Simulation summary

PET-OMat-S (machine-learned potential) gives Ag$_{2}$HgCl$_{3}$I (space group P1) a Voigt–Reuss–Hill shear modulus of 4.45 GPa, an E$_{VRH}$ of 11.89 GPa, a Poisson's ratio (Voigt–Reuss–Hill average) of 0.336, a polycrystalline longitudinal elastic wave velocity v$_{l}$ of 1.960 km s⁻¹, a polycrystalline transverse sound velocity of 0.973 km s⁻¹ and an elastic Debye temperature θ$_{D}$ of 101.6 K.

DFT (PBEsol) predicts that FrRbNa$_{2}$OBr$_{2}$ (space group I4mm) has a Voigt–Reuss–Hill shear modulus of 6.71 GPa, an E$_{VRH}$ of 17.36 GPa, a c$_{11}$ of 34.82 GPa, a c$_{12}$ of 21.34 GPa, a c$_{13}$ of 5.54 GPa and a c$_{33}$ of 13.84 GPa.

SevenNet-l3i5 (machine-learned potential) predicts that ZrIrRhNi (space group Pmmm) has a Voigt–Reuss–Hill shear modulus of 62.32 GPa, an E$_{VRH}$ of 168.6 GPa, a Poisson's ratio (Voigt–Reuss–Hill average) of 0.353, a polycrystalline longitudinal elastic wave velocity v$_{l}$ of 4.741 km s⁻¹, a polycrystalline transverse sound velocity of 2.261 km s⁻¹ and an elastic Debye temperature θ$_{D}$ of 305.9 K.

DFT (PBEsol) gives Sr$_{4}$MgAsP$_{7}$ (space group Cm) a Voigt–Reuss–Hill shear modulus of 31.63 GPa, an E$_{VRH}$ of 78.37 GPa, a max. Γ phonon freq. (computed cell) of 474.8 cm-1, a ΔE$_{mix}$ vs. Cm Sr$_{5}$AsP$_{7}$ and Cm Mg$_{5}$AsP$_{7}$ of 8.096 meV atom⁻¹, a Poisson's ratio (Voigt–Reuss–Hill average) of 0.239 and a polycrystalline longitudinal elastic wave velocity v$_{l}$ of 5.130 km s⁻¹.